First-principles data

At the r2SCAN meta-GGA level, ScHfIrGa in P4mm shows a product of resistivity and electron mean free path along the least favourable axis of 16.1 ×10⁻¹⁶ Ω m².
According to r2SCAN meta-GGA, monoclinic Li2 Np1 O6 Rh1 in P21/c, monoclinic has an abs(m_spin) on Rh (SOC) of 0.49 μB and an abs(m_spin) on Np (SOC) of 0.96 μB.
At the r2SCAN meta-GGA level, trigonal Eu1 Ga1 O6 Te1 in P312, trigonal shows a gallium electric field gradient (V_zz) of 1.80 ×10²¹ V/m², an electric field gradient asymmetry η at the gallium nucleus of 0.03, a Ga quadrupolar coupling constant C_Q (absolute value) of 7.46 MHz, a highest zero-field quadrupole resonance frequency of the Ga nuclei of 3.73 MHz, a tellurium electric field gradient (V_zz) of 2.24 ×10²¹ V/m² and an electric field gradient asymmetry η at the tellurium nucleus of 0.18.
At the r2SCAN+rVV10 level, rhombohedral Ba1 I8 Sn3 in R-3m, rhombohedral shows a minimum Sn–I interatomic distance of 3.19 Å and a minimum Ba–I interatomic distance of 3.39 Å.
At the r2SCAN+U level, monoclinic Br6 Cs1 Pu1 Tl2 in P21/c, monoclinic shows an average Bader charge of Cs of 0.87 e, an average Bader charge of Tl of 0.71 e, an average Bader charge of Pu of 1.95 e and an average Bader charge of Br of -0.71 e.
At the r2SCAN meta-GGA level, SrNiZnGa in R3m shows a Ni 3d electron count per atom (filled states) of 9.0, a Ni 3d-band center vs. E_F (occupied states) of -1.70 eV, a Zn 3d electron count per atom (filled states) of 10, a Zn 3d-band center vs. E_F (occupied states) of -7.58 eV, a Ga 4s electron count per atom (filled states) of 1.5 and a Ga 4s-band center vs. E_F (occupied states) of -6.87 eV.
According to r2SCAN meta-GGA, orthorhombic La2 Pt3 in Cmce, orthorhombic has a product of resistivity and electron mean free path along the least favourable axis of 43.0 ×10⁻¹⁶ Ω m².
According to r2SCAN meta-GGA, rhombohedral Ag2 Ba3 Pt7 in R-3m, rhombohedral has a bulk modulus K of 118 GPa.
According to r2SCAN meta-GGA, hexagonal Ag1 Ca3 Ga3 Ge2 in P-62m, hexagonal has a real part of the dielectric constant at a wavelength of 633 nm of 6.3 and an imaginary permittivity ε″ at 633 nm of 35.
At the r2SCAN meta-GGA level, tetragonal Ga3 La2 Si1 Zn4 in P-4m2, tetragonal shows a C11 of 130 GPa, a C12 of 42.1 GPa, a C13 of 63.4 GPa, a C33 of 127 GPa and a C66 of 49.6 GPa.
At the r2SCAN+rVV10 shifted to the HSE06 gap level, monoclinic Li1 S2 Sn1 Tl1 in C2/m, monoclinic shows a calculated absorption onset relative to the band gap of 0.02 eV, a photon energy hν at the 10 per micron onset of direct absorption of 2.04 eV, an α_direct at λ = 589 nm of 12 per μm and a photovoltaic efficiency limit of a 0.5 μm film from direct optical transitions of 28.3 %.
According to r2SCAN meta-GGA, monoclinic N6 Ti5 Zn1 in C2/m, monoclinic has a real part of the dielectric constant at a wavelength of 633 nm of -2.6 and an imaginary permittivity ε″ at 633 nm of 3.2.